We ran HSE06 on lead tantalum fluoride (PbTaF6) [R-3] (remark: without LO-TO splitting) and found that its highest-frequency Γ mode without LO–TO splitting is 634 cm⁻¹.
When AuSbS2 [Pnma] is calculated with r²SCAN+D3(BJ), the lowest ω_opt(Γ) (< 0 if imaginary) is -51.18 cm⁻¹.